Q: What does LDA give for rhombohedral Pb<sub>5</sub>Mg<sub>2</sub>Se<sub>2</sub>Te<sub>5</sub> [R3m]?
A: The calculated band-gap energy is 0.5 eV.

Task: estimate the MACE-MPA-0 (machine-learned potential) result for monoclinic MgCdZn<sub>2</sub>O<sub>4</sub> [Pm] (biaxially strained by +2% in the (010) plane).
Answer: volume per atom 14 Å³ per atom

Task: estimate the BEEF-vdW result for orthorhombic TaWV<sub>2</sub>S<sub>8</sub> [Pmm2] (spin-unpolarized) (remark: doubtful: it includes the strain energy of another functional's geometry).
Answer: ΔE with respect to the FM-initialized state 52.85 meV per V atom

Task: estimate the LDA result for monoclinic Rb<sub>2</sub>AuCuTe<sub>2</sub> [C2/m].
Answer: effective mass of electrons 0.25 m₀